Formula	Symmetry	System	Theory	Remark	ΔHf [eV/atom]
BiAg2Ba2As	No. 187	1 + 1 superlattice	PBE	-	-0.7
VAlSe4	No. 10	-	PBE+D3(BJ)	-	-0.6
AlBNP	No. 156	-	PBEsol	-	-0.8
BiAl2Ti4Sb	No. 25	2 + 2 superlattice	SCAN	doubtful: it includes the strain energy of another functional's geometry	-0.3
AlGaNAs	P3m1	-	PBE	-	-0.3
WTaTi	No. 74	-	r2SCAN	-	0.0
ZnCdSSe	No. 160	-	PET-OMat-S (machine-learned potential)	-	-0.6
BiPd2AsBr2	No. 4	-	PBE	-	-0.2
Ta2MoWN4	P-6m2	2 + 2 superlattice	PBEsol	-	-0.9
SnPdCuAg	No. 6	-	PET-OMat-S (machine-learned potential)	-	-0.2
TiNbCo2Pt2Al2	Pmmm	2 + 2 superlattice	PBEsol	-	-0.6
MoSTe	-	isolated sheet	r2SCAN	doubtful: it includes the strain energy of another functional's geometry	-0.6